CaSeO4 (I41/a) / r2SCAN meta-GGA / theoretical band gap: 4.46 eV
Sr2Sb2O2S3 (P-1) / r2SCAN meta-GGA / net magnetic moment: 0.00 μB per atom
FeNiB₂ (#26), no spin / r2SCAN meta-GGA / volume: 7.7 Å³ per atom
Ag2MgSe2 (P-42m) / r2SCAN meta-GGA / density: 5.68 g/cm³ / energy above competing phases: 114 meV/atom / cohesive energy: 3.06 eV/atom
LiNi₂AlO₄ (#65) / r2SCAN meta-GGA / theoretical band gap: 2.44 eV
Ni₄Fe₄Ge₃O₁₆ (#6) / r2SCAN meta-GGA / density: 5.54 g/cm³ / energy above competing phases: 55 meV/atom / cohesive energy: 5.05 eV/atom
NaHoF₄ (#143) / r2SCAN+rVV10 / bulk modulus: 93 GPa
Y3Pd2 (C2/m) / r2SCAN meta-GGA / formation energy: -0.74 eV per atom
CoAlF₆ (#35) / r2SCAN+U / largest atomic moment: 3.13 μB / magnetisation: 0.00 T / lead of parallel spins over the best other order: -138 meV per magnetic atom
1T-ZrS2 (P-3m1) / optB86b-vdW / volume: 22.5 Å³ per atom
NbBe₂H₉ (#89) / r2SCAN meta-GGA / density: 1.90 g/cm³ / energy above competing phases: 104 meV/atom / cohesive energy: 2.93 eV/atom / states at Fermi level: 0.02 per eV per atom
KSbCl₆ (#148) / GGA-PBE / volume: 33.1 Å³ per atom